Compound; Symmetry; Functional; Result
MnHfTiO6; P42nm; r2SCAN+U; "shear modulus 116 GPa; Young's modulus 297 GPa; Poisson ratio 0.29; density 6.48 g/cm³; hydrostatic bulk modulus 228 GPa; universal anisotropy index 1.5"
Cu2FeInSe4; I-42m; DFT (r2SCAN); "electron mass (in the ab plane) 1.3 m_e; electron mass (along c) 5.2 m_e"
Mn4Co3; R-3; DFT (r2SCAN); net magnetic moment 1.87 μB/atom
CaMg2Pd4Sn; R-3m; DFT (r2SCAN); "mean Bader basin volume (Ca) 12.1 Å³; mean Bader basin volume (Mg) 6.1 Å³; mean Bader basin volume (Pd) 24.5 Å³; mean Bader basin volume (Sn) 18.7 Å³"
Zn2ScAsO6; C2/c; DFT (r2SCAN); elastic constant (C46) 1.4 GPa
YCmS3; Cmcm; DFT (r2SCAN); mean electron effective mass 0.62 m_e
Ni2AgGa; P4/mmm; DFT (r2SCAN); "electrons per atom (filled shells, Ga 4p) 2.4; band centre from the Fermi level (filled shells, Ga 4p) -4.08 eV"
Ni8PtSi4B2; I-42m; DFT (r2SCAN); "mean Bader basin volume (Ni) 10.2 Å³; mean Bader basin volume (Pt) 21.2 Å³; mean Bader basin volume (Si) 10.2 Å³; mean Bader basin volume (B) 7.0 Å³"